DFT results

LaCoH6 in R-3m was studied in LDA, where its static k value equals 28. MgSbSe2I in C2/m was studied in GGA-PBEsol, where its static k value equals 28. CsScCdI6 in P312 was studied in GGA-PBEsol, where its static k value equals 9. In2GaAlP4 in Cm (-3.6% biaxial (100) strain at constant perpendicular cell length) was studied in r²SCAN, where its static k value equals 11.